DFT results

DFT-HSE06 run on monoclinic Y₃CmS₆ (P2₁/m, monoclinic) finished: calculated minimum direct energy gap = 1.96 eV, calculated band gap with SOC = 1.94 eV
DFT-r2SCAN run on tetragonal Ca₂Ag₃GaGe₄ (P4̄m2, tetragonal) finished: formation energy from the elements = -0.27 eV per atom
DFT-r2SCAN run on rhombohedral Ti₂AgN (R3̄m, rhombohedral) finished: mean Bader charge on titanium atoms = 1.43 e, mean Bader charge on silver atoms = -0.92 e, mean Bader charge on nitrogen atoms = -1.94 e
DFT-r2SCAN run on rhombohedral Zn₈O₂(BO₃)₃(OH)₃ (R32, rhombohedral) finished: nearest-neighbour H–O distance = 0.95 Å, nearest-neighbour B–O distance = 1.37 Å, nearest-neighbour Zn–O distance = 1.93 Å
r²SCAN shifted to the HSE06 gap run on NaY2TaO6 (R3) finished: photon energy at which the direct absorption coefficient reaches 1 μm⁻¹ = 6.21 eV, calculated absorption threshold measured from the band-gap energy = 0.04 eV, photon energy at which the direct absorption coefficient reaches 10 μm⁻¹ = 6.27 eV, absorption coefficient at 589 nm from direct transitions = 0.00 per μm, ideal solar conversion efficiency of a 0.5 micron thick PV cell without phonon-assisted absorption = 0.0 %
DFT-r2SCAN run on Y5Al2Sn (I4/mcm) finished: Y-4d N(E_F) per eV per Y atom = 0.80, Al-3p N(E_F) per eV per Al atom = 0.26, Sn-5s N(E_F) per eV per Sn atom = 0.005, Sn-5p N(E_F) per eV per Sn atom = 0.065
r²SCAN+rVV10 run on Cs2AgHg2Br8 (C2/m) finished: avg. Bader vol. (Cs) = 35.7 Å^3, avg. Bader vol. (Ag) = 20.2 Å^3, avg. Bader vol. (Hg) = 24.9 Å^3, avg. Bader vol. (Br) = 36.4 Å^3
r²SCAN+rVV10 run on monoclinic CsNaCdCl₄ (P2₁/m, monoclinic) finished: electron density-of-states effective mass = 0.52 m_e, effective density of states for electrons at room temperature = 9.5e+18 cm^-3, energy separation to the next conduction band = 1.12 eV, hole mass = 1.9 m_e, hole DOS effective mass = 6.7 m_e, valence band effective density of states N_v at room temperature = 4.4e+20 cm^-3
r²SCAN+rVV10 run on La6P2TeS3 (C2/m) finished: wavelength of the reflectance dip = 650 nm, reflectance at the local minimum of the reflection spectrum = 7 %
DFT-r2SCAN run on Y2ZnGa8 (P4/mmm) finished: energy width ΔE of the hyperbolic window = 0.00 eV, mean imaginary dielectric constant ε₂ due to interband transitions at wavelengths of 800 to 2500 nm = 62
DFT-r2SCAN run on monoclinic barium pyroborate (Ba₂B₂O₅) (P2₁/c, monoclinic) finished: electron density-of-states effective mass = 0.53 m_e, effective density of states for electrons at room temperature = 9.6e+18 cm^-3, energy separation to the next conduction band = 0.26 eV, hole mass = 9.0 m_e, hole DOS effective mass = 12 m_e, valence band effective density of states N_v at room temperature = 9.9e+20 cm^-3
r²SCAN+U run on tetragonal CuMg₁₄NiO₁₆ (P4/mmm, tetragonal) finished: E_above_hull = 17 meV/atom, mass per unit volume = 4.01 g/cm^3